Crystal & Symmetry & Case & Method & Remark & Smallest bond angle (at the Ga core) [degrees] & Largest bond angle (at the Ga core) [degrees] \\
\hline
GaP (gallium(III) phosphide) & F-43m, no. 216 & intrinsic Frank partial, Burgers vector 1/3⟨111⟩, line along ⟨110⟩, fault plane (111), core structure: 5/7 ring, with every atom fourfold, dipole array with cores 16 Å apart & DFT-r2SCAN & not checked against measurements; the cell has little or no gap, so it may not be converged & 81 & 140 \\